## NiPtFe4, (110) surface slab, thickness ≈ 8 Å, indices referred to the ordered cell, Co substituted for the outermost Fe
HSEsol results
mean density of states in a window of roughly ±0.2 eV centred on EF: 0.293 states/eV per atom
DOS spin polarization near EF: -39.57 %
maximum local spin moment: 3.297 μB

## Cr2PdTe4 (No. 141), neutral vacant Cr site (VCr), 28-atom host supercell
PBEsol results
mean density of states in a window of roughly ±0.4 eV centred on EF: 0.568 states/eV per atom
DOS spin polarization near EF: 13.89 %
net spin magnetic moment per cell: 17.52 μB
maximum local spin moment: 2.919 μB

## Co3Fe2Sb4 (No. 8)
PBEsol results
mean interatomic distance between iron and its 9 nearest neighbouring atoms: 2.535 Å
mean interatomic distance between cobalt and its 9 nearest neighbouring atoms: 2.551 Å

## La2LiO3H (No. 71), (010) surface, 3.7 Å thick
BLYP+D3 results
remark: doubtful: it includes the strain energy of another functional's geometry
γ_surf: 1.3 J/m2

## InFe2Y2 (No. 10)
optB86b-vdW results
calculated band-gap energy: 0.0 eV

## CoNiAs (P-62m), (10-10) surface, 20.8 Å film
r2SCAN results
electron work function: 4.8 eV

## FePt2, (10-10) film, about 13 Å thick, with Ru for the outermost Fe
HISS results
remark: doubtful
electron work function: 5.1 eV

## IrNbTa2 (No. 131), neutral vacant Nb site (VNb), 32-atom host supercell
PBEsol results
mean density of states in a window of roughly ±0.4 eV centred on EF: 0.672 states/eV per atom